Compound	Case	Functional	Result
perfect crystal of fcc Cu	uniaxial extension normal to (210), 0 K, transverse dimensions held constant, no shearing, minimal periodic cell forbids slip, + = tension	RPBE	normal stress (at 0% strain) 0.0 GPa; normal stress (at 3% strain) 4.4 GPa; normal stress (at 6% strain) 7.9 GPa; normal stress (at 9% strain) 10.8 GPa; normal stress (at 12% strain) 13.0 GPa; normal stress (at 15% strain) 14.5 GPa
Σ9 (114)[1-10] symmetric tilt grain boundary in bcc Mo	laterally clamped tension normal to the boundary at 0 K, bicrystal with 36 sites, least width 4.5 Å, boundary spacing 14 Å, 450 eV energy cutoff, clean bicrystal length as gauge length, tension counted positive	r²SCAN	normal stress (at 0% strain) 0.1 GPa; normal stress (at 3% strain) 9.8 GPa; normal stress (at 6% strain) 17.8 GPa; normal stress (at 9% strain) 23.9 GPa; normal stress (at 12% strain) 27.4 GPa
Ni substituting for W at the Σ7 (321)[-111] symmetric tilt grain boundary in bcc W	1 Ni atom per 0.38 nm² of GB, loaded normal to the GB at 0 K, lateral dimensions fixed, 60-site bicrystal, minimum width 5.5 Å, GB spacing 13 Å, strain relative to the clean bicrystal length, tension positive	r²SCAN	normal stress (at 0% strain) 7.0 GPa; normal stress (at 3% strain) 17.4 GPa; normal stress (at 6% strain) 25.5 GPa; normal stress (at 9% strain) 31.5 GPa; normal stress (at 9.75% strain) 32.6 GPa